DFT results

crystal; symmetry; functional; result
orthorhombic thallium silver fluoride Tl₂Ag₂F₇; Cmmm, #65; DFT (r2SCAN); "main component Vzz of the EFG tensor at Tl 5.89 ×10²¹ V/m²; asymmetry parameter of the electric field gradient at Tl 0.45; main component Vzz of the EFG tensor at Ag 6.40 ×10²¹ V/m²; asymmetry parameter of the electric field gradient at Ag 0.37"
orthorhombic rubidium sodium thallium arsenide Rb₂NaTlAs₂; Ibam, #72; r²SCAN+rVV10; "main component Vzz of the EFG tensor at Rb -2.54 ×10²¹ V/m²; asymmetry parameter of the electric field gradient at Rb 0.22; size of the Rb NMR quadrupolar coupling CQ 8.21 MHz; highest ν_NQR(Rb) 4.14 MHz; main component Vzz of the EFG tensor at Na 0.68 ×10²¹ V/m²; asymmetry parameter of the electric field gradient at Na 0.34"
tetragonal intermetallic Zr₂Pd; I4/mcm, #140; DFT (r2SCAN); "main component Vzz of the EFG tensor at Zr -6.56 ×10²¹ V/m²; asymmetry parameter of the electric field gradient at Zr 0.88; size of the Zr NMR quadrupolar coupling CQ 27.9 MHz; highest ν_NQR(Zr) 7.53 MHz; main component Vzz of the EFG tensor at Pd -4.83 ×10²¹ V/m²; asymmetry parameter of the electric field gradient at Pd 0.00"
Ti8C5O3; R-3m; DFT (r2SCAN); "main component Vzz of the EFG tensor at O 0.66 ×10²¹ V/m²; asymmetry parameter of the electric field gradient at O 0.27; size of the O NMR quadrupolar coupling CQ 0.408 MHz; highest ν_NQR(O) 0.121 MHz"
monoclinic intermetallic Mg₂Au₉; C2/m, #12; DFT (r2SCAN); "main component Vzz of the EFG tensor at Mg -0.07 ×10²¹ V/m²; asymmetry parameter of the electric field gradient at Mg 0.55; size of the Mg NMR quadrupolar coupling CQ 0.354 MHz; highest ν_NQR(Mg) 0.101 MHz"
monoclinic barium yttrium fluoride Ba₂YF₇; P2₁/c, #14; DFT (r2SCAN); "main component Vzz of the EFG tensor at Y 5.61 ×10²¹ V/m²; asymmetry parameter of the electric field gradient at Y 0.92"
Pb3Zr2TiO9; P3m1; DFT (r2SCAN); "main component Vzz of the EFG tensor at Ti 2.35 ×10²¹ V/m²; asymmetry parameter of the electric field gradient at Ti 0.00; size of the Ti NMR quadrupolar coupling CQ 14.0 MHz; highest ν_NQR(Ti) 3.00 MHz"
rhombohedral intermetallic NiAu₂Sn₄; R3̄m, #166; DFT (r2SCAN); "main component Vzz of the EFG tensor at Ni -1.86 ×10²¹ V/m²; asymmetry parameter of the electric field gradient at Ni 0.02; size of the Ni NMR quadrupolar coupling CQ 7.30 MHz; highest ν_NQR(Ni) 3.65 MHz"
orthorhombic Sr₃B₂N₄; Immm, #71; DFT (r2SCAN); "main component Vzz of the EFG tensor at B -3.44 ×10²¹ V/m²; asymmetry parameter of the electric field gradient at B 0.02; size of the B NMR quadrupolar coupling CQ 3.38 MHz; highest ν_NQR(B) 1.69 MHz; main component Vzz of the EFG tensor at N -1.87 ×10²¹ V/m²; asymmetry parameter of the electric field gradient at N 0.26"
Y3SiS2; Immm; DFT (r2SCAN); "main component Vzz of the EFG tensor at Si 0.66 ×10²¹ V/m²; asymmetry parameter of the electric field gradient at Si 0.28; main component Vzz of the EFG tensor at S 0.66 ×10²¹ V/m²; asymmetry parameter of the electric field gradient at S 0.68; size of the S NMR quadrupolar coupling CQ 1.11 MHz; highest ν_NQR(S) 0.597 MHz"
orthorhombic Li₅NIBr; Imm2, #44; DFT (r2SCAN); "main component Vzz of the EFG tensor at N 1.05 ×10²¹ V/m²; asymmetry parameter of the electric field gradient at N 0.86; size of the N NMR quadrupolar coupling CQ 0.520 MHz; highest ν_NQR(N) 0.502 MHz; main component Vzz of the EFG tensor at I 5.81 ×10²¹ V/m²; asymmetry parameter of the electric field gradient at I 0.14"
orthorhombic copper mercury fluoride Cu₄HgF₁₂; Immm, #71; DFT (r2SCAN); "main component Vzz of the EFG tensor at Cu -12.0 ×10²¹ V/m²; asymmetry parameter of the electric field gradient at Cu 0.16; size of the Cu NMR quadrupolar coupling CQ 63.9 MHz; highest ν_NQR(Cu) 32.1 MHz"
Y2Pd9Sb3; C2/c; DFT (r2SCAN); "main component Vzz of the EFG tensor at Y -1.93 ×10²¹ V/m²; asymmetry parameter of the electric field gradient at Y 0.98"
Ba4RhSn; C2/c; DFT (r2SCAN); "main component Vzz of the EFG tensor at Rh -7.66 ×10²¹ V/m²; asymmetry parameter of the electric field gradient at Rh 0.02; main component Vzz of the EFG tensor at Sn 10.7 ×10²¹ V/m²; asymmetry parameter of the electric field gradient at Sn 0.34"
tetragonal calcium lanthanum silicide Ca₃LaSi₈; P4̄m2, #115; DFT (r2SCAN); "main component Vzz of the EFG tensor at La -1.27 ×10²¹ V/m²; asymmetry parameter of the electric field gradient at La 0.00; size of the La NMR quadrupolar coupling CQ 6.33 MHz; highest ν_NQR(La) 1.36 MHz"
cubic LiBaLaTeO₆; F4̄3m, #216; DFT (r2SCAN); "main component Vzz of the EFG tensor at Li 0.00 ×10²¹ V/m²; main component Vzz of the EFG tensor at Ba 0.00 ×10²¹ V/m²; main component Vzz of the EFG tensor at La 0.00 ×10²¹ V/m²; main component Vzz of the EFG tensor at Te 0.00 ×10²¹ V/m²; main component Vzz of the EFG tensor at O 8.53 ×10²¹ V/m²; asymmetry parameter of the electric field gradient at O 0.62"